First-principles data

crystal  symmetry  method  volume [Å³ per atom]
Y4SbP3  Pm-3m  GGA-PBEsol  23.7